Calculated properties

We ran r2SCAN+rVV10 on polar orthorhombic (Pca21) ZrO2 (clamped to the polar phase's (111) plane at -1% biaxial strain, in its own lowest orientation) (remark: not checked against measurements) and found that its shortest pseudocubic lattice parameter is 5.049 Å, its b_pc (a_pc ≤ b_pc ≤ c_pc) is 5.060 Å and its pseudocubic long-axis length is 5.247 Å.
When an In atom (bonded to 6 O; to 5 O without the defect; 3.51 Å from the defect) at an O vacancy (charge +2; the missing O was bonded to 2 In, 1 Ga and 1 Zn; nearest metals In at 2.0 Å, Zn at 2.1 Å, Ga at 2.3 Å, In at 2.8 Å and In at 2.8 Å) in non-crystalline InGaZnO4 formed by cooling at 3 kelvin per picosecond is calculated with LAK on r2SCAN geometries (remark: such values missed their lab check, which had only other elements; a learned potential made the glass; includes a lasting rearrangement of the glass), the ¹¹⁵In NMR quadrupolar coupling parameter C_Q is 227 MHz.
We ran DFT-LDA on La-doped monoclinic ZrO2 (P21/c) with La on 12.5% of cation sites and charge-compensating vacancies on 3.12% of O sites (Zr28La4O62 SQS supercell, one configuration, matched to the polar phase's (001) plane at +2% biaxial strain, own lowest-energy orientation) (remark: not checked against measurements) and found that its shortest pseudocubic lattice parameter is 5.178 Å, its b_pc (a_pc ≤ b_pc ≤ c_pc) is 5.195 Å and its pseudocubic long-axis length is 5.308 Å.
We ran PBE0-D3(BJ)//ωB97X-D3(BJ) on the gas-phase dissociative electron attachment e⁻ + InMe2(OPh) → InMe(OPh) + CH3⁻ (remark: not checked against measurements) and found that its 0 K thermochemical limit for the reaction is 2.64 eV.
We ran PBE0-D3(BJ) on r2SCAN+rVV10 geometries on the reaction Si-H + H2 → Si-H + H2 of one molecule with one Si-H bond in hydrogenated amorphous silicon carbonitride (SiCN:H) with 39% H (modelled as Si36N22C28H54) (at one 1.49 Å bond picked as typical, with the attacked Si bonded to 1 H, 1 N and 2 C, and the leaving H to 1 Si) (remark: not checked against measurements; the glass is a bond-switching model) and found that its insertion energy of the intact molecule from the gas phase to a site beside the bond in the empty glass is -0.04 eV.
We ran PBE0-D3(BJ)//ωB97X-D3(BJ) on the gas-phase dissociative ionization e⁻ + SiH3Me → SiH3 + CH3⁺ + 2 e⁻ (remark: not checked against measurements) and found that its 0 K thermochemical limit for the reaction is 13.62 eV.
We ran LDA on PBEsol geometries on randomly located oxygen interstitial defects (O_i) in tetragonal titanium trialuminide [I4/mmm, No. 139] (D0₂₂-type, defect-to-lattice-site ratio 6.2:100) and found that its density of states at the Fermi level is 0.46 states/(eV atom).
We ran r2SCAN+rVV10 on the band of the antisymmetric Si-C stretch of CH3 bonded to Si (mixed with the rock of CH3 bonded to Si; symmetric Si-N stretch of NH bonded to two Si; the higher in wavenumber of 2 such; one mode per cell) at the reacting site after the step N-H* + SiMe3(NMe2) → N-SiMe3* + HNMe2 on α-cristobalite SiO2(101) surface with 4.9 NH2/nm² (1.6 nm² supercell) (remark: one of several forms of this termination; the product may have lower forms) and found that its mean bond length ⟨r⟩ of the stretching bonds is 1.869 Å, its Cartesian interatomic force constant along the bond is 14.8 eV/Å² and its weight of the assigned motion in the band is 27 %.
We ran HSE06 on r2SCAN geometries on Co migration by the vacancy mechanism in NbN [P-6m2] (on N's site, paired with a vacancy of N) (remark: not checked against measurements; a lower path may be missing; a hybrid on so coarse a k-mesh is unreliable in a metal; activation energies built on it missed their lab check) and found that its migration energy in the (001) plane is 3.91 eV.
When a Hf atom (bonded to 7 O at 1.99 to 2.50 Å; 5.3 Å into the amorphous HfO2 from the interface) in a stack of amorphous HfO2 on amorphous InGaZnO4 is calculated with HSE06 ΔSCF (remark: atoms' shifts narrowly missed their lab check; one small model of the interface; the frozen core made Hf's shifts 21% too large in test molecules), the Hf 4f chemical shift from the average binding energy in the bulk-like region of the amorphous HfO2 is -0.22 eV.
When [B(C2O4)(OH)(H2O)] (solvent: water) (tetrahedral, singlet, ligand bound by 2 carboxyl O; ligand, in any protonation state: oxalate) is calculated with B3LYP-D4/C-PCM with no outer waters, the bond distance d(O–H) for the H with the most positive atomic charge is 0.977 Å, the zero-point energy is 190.2 kJ mol⁻¹ and the number of atoms directly bonded to the boron atom is 4.
We ran r2SCAN meta-GGA on N at the Σ11 (113)[1-10] symmetric tilt grain boundary in bcc Mo (one solute atom per 0.99 nm²) (remark: not checked against measurements) and found that its surface segregation energy from an interstitial site in bulk Mo, solute at its most stable site on either fracture surface (negative if bound) is -2.78 eV.
We ran ωB97X-D3(BJ) on gaseous MoCp2F2⁺ (doublet, cation of: bis(cyclopentadienyl)difluoromolybdenum) and found that its highest Hirshfeld spin population on one cyclopentadienyl ligand is 0.03 and its unpaired spin population on each fluorine from Hirshfeld analysis is 0.08.
We ran HSE06-D3(BJ)//r2SCAN+rVV10 on the reaction N-W(NtBu)2(NMe2)* + NH3 → N-W(NtBu)2(NH2)* + HNMe2 (co-reactant's ligand exchange; following N-H* + W(NtBu)2(NMe2)2 → N-W(NtBu)2(NMe2)* + HNMe2; the grafted W is bonded to one NH of the surface) on β-Si3N4(0001) with 6.0 NH2 and 6.0 NH per nm² (1.50 nm² cell) (remark: not checked against measurements) and found that its adsorption energy prior to reaction, negative for binding is -0.27 eV, its E(separated products) − E(separated reactants) is 0.31 eV, its reaction energy from separated reactants to separated products, best site found is 0.24 eV, its reaction energy from separated reactants to adsorbed products, before desorption is -0.06 eV and its energy cost of desorbing the gaseous product from the surface is 0.37 eV.
When interstitial Ga diffusion in monoclinic HZO [Pc, No. 7] (an ordered alloy, path: the lowest for long-range travel along one line, charge +3) is calculated with r2SCAN meta-GGA (remark: a rival form or path lies close; not checked against measurements), the minimum eigenvalue of ΔP_ij = P_ij(saddle) − ⟨P_ij(ground state)⟩, averaged over orientations, P being the elastic dipole tensor (positive for expansion) is -14.0 eV, the middle principal value of the elastic dipole difference between the transition state and the orientational average of the ground state, positive for expansion is -3.8 eV and the largest eigenvalue of ΔP_ij = P_ij(saddle) − ⟨P_ij(ground state)⟩ averaged over orientations (positive for lattice expansion) is 7.7 eV.
When the reaction SiH3(g) + H* → SiH4(g) (abstraction by a radical) at a surface Si atom on H-covered Si(111) (1.15 nm² cell) is calculated with rev-vdW-DF2//r2SCAN+rVV10 (remark: not checked against measurements), the adsorption energy prior to reaction (negative values indicate binding) is -0.19 eV, the net energy change from isolated reactants to isolated products is -0.53 eV, the reaction energy from isolated reactants to adsorbed products (before desorption) is -0.70 eV and the ΔE for desorption of the volatile product is 0.17 eV.
When the reaction BH3(g) → BH2* + H* (dissociative adsorption; BH2 goes to the C atom and H to the Si atom) at two bonded surface atoms (bare Si and bare C) on 4H-SiC(11-20) with H on all other sites (surface cell area 1.07 nm²) is calculated with ωB97M-V//r2SCAN+rVV10 (remark: not checked against measurements; the adsorbed state is at another site), the adsorption energy prior to reaction, negative for binding is -0.82 eV.
We ran r2SCAN meta-GGA on wurtzite-phase GaN ((0001) film, ε_xx = ε_yy = -2%) (remark: the same calculation in r2SCAN+rVV10 missed its lab check) and found that its ε_∞,⊥ is 5.22 and its high-frequency dielectric constant parallel to the c axis is 5.56.
When gaseous OsH (name: osmium monohydride) is calculated with ωB97M-V//ωB97X-D3(BJ) (remark: a ground state's spin is unsure), the Os 5d character of the added electron's orbital in the geometry-optimised anion is 98 % and the RMS radius of the excess-electron orbital in the relaxed anion is 1.2 Å.
When the reaction CH3CH* + O* → CH2CH* + OH* on Ru(10-11) is calculated with harmonic transition-state theory on RPBE//rev-vdW-DF2, the log10 of the forward rate constant in s⁻¹ at 200 °C, per site at unit coverages is -2.0, the log10 of the forward rate constant in s⁻¹ at 300 °C, per site at unit coverages is 0.5, the log10 of the forward rate constant in s⁻¹ at 400 °C, per site at unit coverages is 2.3 and the lg(k_rev/s⁻¹) at 300 °C, site-normalised, unit coverages is 5.5.
When the reaction CHNH* → HCN* + H* on Mo/Si-terminated tetragonal MoSi2(110) is calculated with rev-vdW-DF2, the stretched N-H bond length in the TS geometry (bond breaking) is 1.61 Å, the modulus of the imaginary harmonic frequency of the transition structure on a rigid slab is 868 cm^-1, the q_Bader(ads) at the TS is -1.80 e and the zero-point energy contribution to the forward activation barrier is -0.20 eV.
We ran DFT (PBEsol) on wurtzite AlN with Lu on 33.3% of the cation sites ((0001) film at +3% biaxial strain, one quasi-random Al32Lu16N48 cell) (remark: not checked against measurements) and found that its open-circuit longitudinal sound velocity along the c axis is 6.22 km s⁻¹.
We ran LAK with a full core hole on r2SCAN geometries on an O atom (neighbours Ga at 1.81 Å (which has 4 O), In at 2.01 Å (4 O), Zn at 2.02 Å (4 O); 1.88 Å from the defect) at an O vacancy (charge +2; the missing O was bonded to 2 In, 1 Ga and 1 Zn; nearest metals Ga at 2.1 Å, Zn at 2.4 Å, In at 2.4 Å, In at 2.6 Å and Ga at 3.2 Å) in amorphous In-Ga-Zn oxide (In:Ga:Zn = 2:1:2) (remark: such values missed their lab check; a learned potential made the glass) and found that its change in oxygen K-edge X-ray absorption onset energy from that of the same atom without the defect is 0.14 eV and its centre-of-gravity shift of the O K-edge absorption spectrum with respect to the same atom in the defect-free cell is -0.02 eV.
We ran transition-state theory on HSE06-D3(BJ)//r2SCAN+rVV10 on the reaction O-H* + Hf(OiPr)4 → O-Hf(OiPr)3* + iPrOH (Hf(OiPr)4 = tetraisopropoxohafnium) on Cu2O(100) with 5.6 bridging OH per nm² (a model of copper's native oxide) (1.43 nm² cell, gas at 10 Pa) (remark: not checked against measurements) and found that its Arrhenius activation energy of the gaseous product's desorption step, 250 °C is 0.56 eV and its log10 k_des (k_des in s⁻¹) for the gaseous product at 250 °C is 12.6.